Bi₂PtZr₆ [P-62m, hexagonal] / DFT-r2SCAN / calculated band gap Eg: 0.00 eV
As₂Cu₂Se₅ [C2/m, monoclinic] / r²SCAN+rVV10 / average Bader volume of Cu: 13.2 Å^3 / average Bader volume of As: 22.7 Å^3 / average Bader volume of Se: 27.1 Å^3
CaIr2Zn3 [P6/mmm] / DFT-r2SCAN / enthalpy of formation: -0.43 eV atom⁻¹
GaGe₄Sr₂Zn₃ [P-4m2, tetragonal] / DFT-r2SCAN / plasma energy: 4.55 eV / vF,rms: 9.62 ×10⁵ m/s / ρ·λ: 26.1 ×10⁻¹⁶ Ω m² / lowest Drude plasma frequency: 0.93 eV / maximum plasma frequency: 5.54 eV / resistivity–mean free path product along the best axis: 17.9 ×10⁻¹⁶ Ω m²
BaCuGaZn [R3m, rhombohedral] / DFT-r2SCAN / magnitude of the Cu quadrupole coupling constant: 34.2 MHz / position of the highest-frequency peak in the copper NQR spectrum: 17.1 MHz / principal EFG component Vzz at the Zn site: 8.30 ×10²¹ V/m² / ηQ(Zn): 0.00 / magnitude of the Zn quadrupole coupling constant: 24.5 MHz / position of the highest-frequency peak in the zinc NQR spectrum: 7.35 MHz
AsGaSc₄Se₂ [P2/m, monoclinic] / DFT-r2SCAN / cell volume per atom: 20.7 Å³ per atom
holmium nickel borocarbide [I4/mmm, tetragonal] / DFT-r2SCAN / bulk modulus B0: 199 GPa; vs measured: bulk modulus 199 GPa (298 K, compression under pressure)
AuCd₂O₆Pu [C2/m, monoclinic] / DFT-r2SCAN / Pu magnetic moment: 2.59 μB
Cr₃Na₃S₈Sn [R-3m, rhombohedral], 119Sn Mössbauer spectrum / DFT-r2SCAN / isomer shift (IS) at the Sn site relative to CaSnO₃ or SnO₂: 1.18 mm/s / electric quadrupole splitting at the tin nucleus: -0.08 mm/s / principal EFG component Vzz at the Sn site: 0.90 ×10²¹ V/m² / ηQ(Sn): 0.36
Rb5AsS4Cl2 [Amm2] / r²SCAN+rVV10 / Rb 4p PDOS per atom integrated over occupied states: 6.0 / centre of gravity of the occupied Rb 4p states with respect to the top of the valence band: -10.19 eV / As 4s PDOS per atom integrated over occupied states: 1.4 / centre of gravity of the occupied As 4s states with respect to the top of the valence band: -12.52 eV / As 4p PDOS per atom integrated over occupied states: 2.7 / S 3p PDOS per atom integrated over occupied states: 4.9
CoFeY [Imma, orthorhombic] / DFT-HSE06 / calculated band gap Eg: 0.00 eV
Au₆Rb₄S₂Se₃ [P31m, trigonal] / r²SCAN+rVV10 / calculated band gap Eg: 2.26 eV
CdF₄In₂ [I4/mmm, tetragonal] / r²SCAN+rVV10 / electron effective mass m*: 0.28 m0
CeK₄S₈Tb₃ [R-3m, rhombohedral] / r²SCAN+rVV10 / Tb–S nearest-neighbor distance: 2.77 Å / Ce–S nearest-neighbor distance: 2.84 Å / K–S nearest-neighbor distance: 3.14 Å
FeIr₆Ti [P4/mmm, tetragonal] / DFT-r2SCAN / log-log slope of magnetic moment versus volume: 0.71 / bulk modulus of elasticity: 313 GPa
Na₄NiO₆Te [P-1, triclinic] / r²SCAN+U / effective mass of holes at an angle of 7° to [110]: 12 m0 / effective mass of holes at an angle of 11° to [10−1]: 28 m0 / effective mass of holes at an angle of 24° to [1−11]: 40 m0